Simulation summary

At the DFT-PBEsol level, P diffusion along the Σ5 (001) twist grain boundary in fcc Rh (remark: the same calculation in r2SCAN missed its lab check) shows a segregation energy from the energetically most favorable site in bulk rhodium (negative if exothermic) of -1.19 eV. According to DFT-r2SCAN, palladium interfacial diffusion at the coincidence-lattice interface of Rh(111) against Al-terminated Al₂O₃(0001) in its α phase (3:1 coincidence cell, rotation angle 30°, Al₂O₃ strained by -2.2% and -2.2%) (remark: this method missed its lab check; an idealized interface; the cell's two interfaces act on each other across the thin layer) has a segregation energy from the energetically most favorable site in bulk rhodium (negative if exothermic) of -0.19 eV. At the RPBE level, boundary diffusion of Cu along the commensurate (coincidence) Rh(111)/3C-SiC(111) interface, Si termination (4:3 coincidence cell, rotation angle 30°, SiC strained by 0.7% and 0.7%) (remark: the same calculation in r2SCAN missed its lab check; an idealized interface; may depend on the cell's width) shows a segregation energy from the energetically most favorable site in bulk rhodium (negative if exothermic) of -0.22 eV. At the DFT-PBEsol level, Ag atom migration along the coincidence-matched Rh(111)/TiN(111) heterointerface with Ti-terminated TiN (16:13 coincidence cell, rotation angle 13.9°, TiN strained by -0.4% and -0.4%) (remark: the same calculation in r2SCAN missed its lab check; an idealized interface; metastable, as the host can rebuild around the defect) shows a segregation energy from the energetically most favorable site in bulk rhodium (negative if exothermic) of -0.30 eV. At the DFT-r2SCAN level, Si diffusion along the coincident-site Rh(111)/Si₃N₄(0001) heterointerface (β-Si₃N₄) (25:3 coincidence cell, rotation angle 30°, Si₃N₄ strained by 2% and 2%) (remark: this method missed its lab check; an idealized interface) shows a segregation energy from the energetically most favorable site in bulk rhodium (negative if exothermic) of -0.87 eV.